Computed values

## first transition state for Al-N bond cleavage by HF with H3O⁺ in the AlN cluster model AlCl2(H2O)-NHAl(OH)2(H2O) in water, 3 further explicit waters, etchant at 1 mol/L, its parts already together, a path on which the metal first binds the new group; at this point: Al-F forms
ωB97M-V/SMD//B3LYP-D4 results
Al-N Wiberg bond order (bond to the leaving group): 0.49
intrinsic atomic orbital charge on the central Al: 1.21 e
intrinsic atomic orbital charge on the leaving N: -1.04 e
Al-F Wiberg bond order (forming bond): 0.12

## the transition state in the aqueous cleavage of the Al-N bond of AlCl2(H2O)-NH2 (a cluster model of AlN) by acid hydrolysis with H3O⁺, 3 further explicit waters, etchant at 1 mol/L, hydrolysis; at this point: Al-N breaks and H transfer
ωB97M-V/SMD//B3LYP-D4 results
Al-N Wiberg bond order (bond to the leaving group): 0.11
intrinsic atomic orbital charge on the central Al: 1.22 e
intrinsic atomic orbital charge on the leaving N: -0.84 e